When Sc3AsS in Pnma is calculated with r²SCAN, the calculated band gap is 0.00 eV.